Ga33O47 (space group Pm), temperature: 800 by PET-MAD -> difference between the largest and the smallest expansion along the cell's axes, from 300 K to 800 K, in dynamics under a universal potential 1.2 10⁻⁶/K